PBEsol run on Pt2NiCu3 [C2/m], (100) surface, 11.7 Å film finished: work function φ = 4.9 eV